DFT results

| formula | symmetry | system | method | Δz of surface Si (positive away from the slab center) [angstrom] | Δz of surface Ru (positive away from the slab center) [angstrom] |
|---|---|---|---|---|---|
| monoclinic Ru2Si | C2/m | (20-1) facet, outermost layer RuSi, subsurface Ru | DFT (r2SCAN) | 0.07 | -0.10 |